When AlPdRhZr (F-43m) is calculated with r2SCAN, the real part of the dielectric function at 633 nm is 3.1 and the imaginary permittivity ε″ at 633 nm is 10.
When CGaLaY₂ (P4/mmm) is calculated with r2SCAN, the ρλ product along the least favorable axis is 116 ×10⁻¹⁶ Ω m².
When PtTi₆Zn (Pm-3) is calculated with r2SCAN, the heat of formation is -0.40 eV atom⁻¹.
When AlCr₈Ta₃ (P3m1) is calculated with r2SCAN, the occupation n_5d per Ta atom is 3.9, the barycentre of the filled part of the Ta 5d band referenced to the Fermi energy is -2.31 eV, the occupation n_3d per Cr atom is 5.2, the barycentre of the filled part of the Cr 3d band referenced to the Fermi energy is -1.98 eV, the occupation n_3p per Al atom is 2.4 and the barycentre of the filled part of the Al 3p band referenced to the Fermi energy is -3.28 eV.
We ran r2SCAN on Al₃MoNb₁₂ (Pmmm) and found that its real part of the dielectric function at 633 nm is -7.6 and its imaginary permittivity ε″ at 633 nm is 30.
When AuPdPtZn (P4mm) is calculated with r2SCAN, the C11 is 234 GPa, the C12 is 136 GPa, the C13 is 172 GPa, the C33 is 203 GPa, the C44 is 74.3 GPa and the C66 is 53.3 GPa.
We ran HSE06 on Li4InOsO6 (C2) and found that its calculated smallest valence-to-conduction band separation at the same k-point is 2.77 eV.
We ran r2SCAN + SOC on MnHfSnO6 (P42nm) and found that its magneto-crystalline anisotropy energy density K_MCA is -0.17 MJ/m³ and its MCA energy is -0.11 meV per magnetic atom.
We ran r2SCAN+rVV10 on AgFRaTe (P4/nmm) and found that its distance between the nearest radium and fluorine atoms is 2.73 Å and its distance between the nearest silver and tellurium atoms is 2.89 Å.
When La2Ag3Ga5 (Ibam) is calculated with r2SCAN, the ρλ product along the least favorable axis is 23.0 ×10⁻¹⁶ Ω m².
We ran r2SCAN on AgGeNiSr (P4/nmm) and found that its occupation n_4p per Ge atom is 3.5 and its barycentre of the filled part of the Ge 4p band referenced to the Fermi energy is -2.94 eV.
We ran r2SCAN+U on Al₈Fe₃Mg₉O₄₈Si₁₂ (P1) and found that its cell volume per atom is 9.4 A^3/atom.